First-principles data

| Crystal | Space group | Functional | Result |
|---|---|---|---|
| HgIn2Se2 | P-6m2 | HSE | calculated least direct gap 1.28 eV; calculated band gap with spin-orbit coupling 1.24 eV |
| Ca2TiNbO6 | R3, #146 | r²SCAN | calculated least direct gap 0.55 eV |
| LiBe5NOF12 | P1, #1 | HSE | calculated least direct gap 4.68 eV |
| AgGaSiS4 | I-4 | r²SCAN | calculated least direct gap 3.19 eV |
| AgRhS2 | R-3m, #166 | HSE | calculated least direct gap 2.20 eV; density 5.90 g/cm³ |
| SrSnO2 | Pc, #7 | r²SCAN | calculated least direct gap 2.12 eV |
| Hg5Zn7S12 | P21, #4 | r2SCANh | calculated least direct gap 1.89 eV; calculated band gap with spin-orbit coupling 1.89 eV; density 5.82 g/cm³; energy above competing phases 20 meV/atom |
| Sc6TeO12 | R-3, #148 | HSE | calculated least direct gap 5.47 eV |
| Sr3WO6 | I41/a, #88 | r2SCAN+U | calculated least direct gap 3.60 eV |
| Ca3SiO4Br2 | P-1, #2 | HSE | calculated least direct gap 5.85 eV; calculated band gap with spin-orbit coupling 5.79 eV |
| antiperovskite Mg3BiN | - | HSE | calculated least direct gap 1.50 eV |
| TlBiO2 | Pm, #6 | rev-vdW-DF2 | calculated least direct gap 1.10 eV |